[r2SCAN+rVV10] C9H11N3O2S (space group Cc, No. 9): b-axis electron effective mass = 3.1 m_0, electron effective mass along an axis tilted 4 degrees from [101] = 5.4 m_0, electron effective mass along an axis tilted 17 degrees from [10−1] = 29 m_0
[r²SCAN] Ca2Au3Ga4Ge (space group P-4m2): formation energy = -0.55 eV atom⁻¹
[r2SCAN+rVV10] C14H11CdClN4S (space group P-1, No. 2): convex hull distance ΔE_hull = 223 meV/atom, cohesive energy of the solid = 5.02 eV atom⁻¹, density = 1.93 g cm⁻³
[r2SCAN+rVV10] La2PTe (space group R-3m, No. 166): DOS(EF) = 0.44 per eV per atom
[r2SCAN+U] Cu2MgV2O8 (space group P21/c): average net Bader charge per Cu atom = 1.28 e, average net Bader charge per Mg atom = 1.77 e, average net Bader charge per V atom = 2.30 e, average net Bader charge per O atom = -1.12 e
[r2SCAN+rVV10] Br2Cl6Cs (space group C2/c, No. 15): EFG tensor eigenvalue Vzz for Cs = 2.02 ×10²¹ V/m², EFG asymmetry parameter η at the Cs site = 0.97, magnitude of the Cs quadrupole coupling constant = 0.168 MHz, highest nuclear quadrupole resonance frequency of cesium = 0.032 MHz, EFG tensor eigenvalue Vzz for Br = 115 ×10²¹ V/m², EFG asymmetry parameter η at the Br site = 0.09
[r2SCAN+rVV10] AgAu2F12 (space group P-1): m*e (∥ layers) = 48 m_0, electron effective mass for density of states calculations = 19 m_0, effective DOS Nc (T = 300 K) = 2.1e+21 cm^-3, energy separation to the next conduction band of the same spin = 1.39 eV, valence-band hole effective mass = 15 m_0, in-plane effective mass of holes = 15 m_0
[r²SCAN] Al3Pd2Sr (space group Cmcm, No. 63): CIELAB lightness L* = 76, a* coordinate in CIELAB color space = 0.00, b* coordinate in CIELAB colour space = 2, metric chroma C*ab = 2
[r²SCAN] Al6AuPd5 (space group Cmmm, No. 65): DOS(EF) = 0.27 per eV per atom
[r²SCAN] Mg6Sn2Ge (space group P-3m1): energy separation ΔE to the next valence band = 0.00 eV
[r²SCAN] AgHf2Mn (space group P4/mmm, No. 123): real part of the dielectric constant at a wavelength of 633 nm = 5.7, ε2 at 633 nm = 18
[r²SCAN] AlMgZr2 (space group P4/mmm, No. 123): average QTAIM atomic volume of Mg = 9.7 Å3, average QTAIM atomic volume of Zr = 26.5 Å3, average QTAIM atomic volume of Al = 20.3 Å3
[r2SCAN with spin–orbit coupling] Ba3Si3ON5Cl (space group Cc): r2SCAN+SOC band gap = 2.01 eV
[r²SCAN] FGeLa (space group Cmcm, No. 63): mean atomic volume = 19.9 Å^3/atom
[r²SCAN] Li3BaCrN3 (space group R-3): convex hull distance ΔE_hull = 54 meV/atom, cohesive energy of the solid = 3.84 eV atom⁻¹, density = 4.21 g cm⁻³
[r²SCAN] Ba4HoO12Pt3 (space group C2/m, No. 12): shortest Pt–O distance = 1.97 angstrom, shortest Ho–O distance = 2.19 angstrom, shortest Ba–O distance = 2.74 angstrom
[r²SCAN] BrC2CaYb (space group P-1, No. 2): plasma frequency = 2.35 eV, rms Fermi velocity ⟨v_F²⟩^(1/2) = 2.98 ×10⁵ m/s, bulk resistivity × electron mean free path = 28.1 ×10⁻¹⁶ Ω m², lowest free-carrier plasma energy = 0.89 eV, plasma frequency along the direction where it is highest = 2.94 eV, resistivity scaling figure of merit ρλ for the best axis = 19.6 ×10⁻¹⁶ Ω m²
[r²SCAN] AlCTi2 (space group R-3m, No. 166): free-carrier plasma energy without interband screening = 3.72 eV, minimum unscreened ħω_p over polarizations = 1.98 eV, lowest plasmon frequency = 16.48 eV, fraction of incident sunlight absorbed by an opaque specimen = 47 %, visible transmittance T_vis at a film thickness of 10 nm = 22 %, width of the photon-energy range with hyperbolic dispersion = 0.00 eV
[r²SCAN] TiV2W (space group F-43m, No. 216): average QTAIM atomic volume of Ti = 10.5 Å3, average QTAIM atomic volume of V = 12.6 Å3, average QTAIM atomic volume of W = 24.2 Å3
[HSE] MoTaTe4 (space group Pmn21, No. 31): calculated E_gap = 0.00 eV
[r2SCAN+rVV10] I2SiTb2 (space group P-3m1, No. 164): electron band mass = 0.28 m_0
[r²SCAN] In3Ti4V (space group P4/mmm, No. 123): average QTAIM atomic volume of Ti = 13.6 Å3, average QTAIM atomic volume of V = 16.3 Å3, average QTAIM atomic volume of In = 24.6 Å3
[r²SCAN] Au2CaSn (space group P63/mmc, No. 194), tin-119 Mössbauer spectra: isomer shift (IS) at the Sn site relative to CaSnO3 or SnO2 = 2.03 mm/s, ΔEQ(Sn) = -0.68 mm/s, EFG tensor eigenvalue Vzz for Sn = 8.22 ×10²¹ V/m², EFG asymmetry parameter η at the Sn site = 0.00
[r²SCAN] CeTa4O12 (space group I4/mmm): EFG tensor eigenvalue Vzz for Ce = -5.50 ×10²¹ V/m², EFG asymmetry parameter η at the Ce site = 0.00, EFG tensor eigenvalue Vzz for Ta = -27.2 ×10²¹ V/m², EFG asymmetry parameter η at the Ta site = 0.76, magnitude of the Ta quadrupole coupling constant = 2082 MHz, highest nuclear quadrupole resonance frequency of tantalum = 419 MHz